Crystal & System & Functional & Remark & ΔE_seg for the most stable segregation site, bulk Cu substitutional reference (negative = attractive) [eV] \\
\hline
Zr at the Σ13 (431)[-111] symmetric tilt grain boundary in fcc Cu & one solute atom per 0.98 nm² & DFT (PBEsol) & the same calculation in r2SCAN missed its lab check & -1.39 \\
tellurium at the coincidence-lattice interface of copper (111) with the (0001) face of β-phase Si3N4 & one solute atom per 0.50 nm², matched at 9:1 surface cells, rotated by 0°, Si3N4 strained by -0.3% and -0.3% & DFT (PBEsol) & not checked against measurements; an idealized interface, with no sites tried inside the Si3N4 & -0.88 \\